Calculated properties

perovskite SrTiO3 with 6 Ca for Sr in 8 formula units, one quasi-random cell, stress-free
functional: HSE06 on r²SCAN+rVV10 geometries
remark: not checked against measurements; the perovskite cell's tilts and polarity may come from its cation order
energy of formation from the perovskites, 0.25 SrTiO$_{3}$ + 0.75 CaTiO$_{3}$: 35.4 meV per formula unit